Computed values

AlPt (P2₁3, #198), free-standing (100) nanofilm (thickness 1.22 nm), 10 atomic layers, both faces Al/Pt-terminated and cut 0.92 Å above the next Al/Pt layer, with 4.2 O atoms/nm² adsorbed in an ordered layer on the top face by RPBE on rescaled r2SCAN geometries (remark: not checked against measurements) -> adsorption energy per O atom (against ½ O2, negative if bound, without zero-point energy) -2.39 eV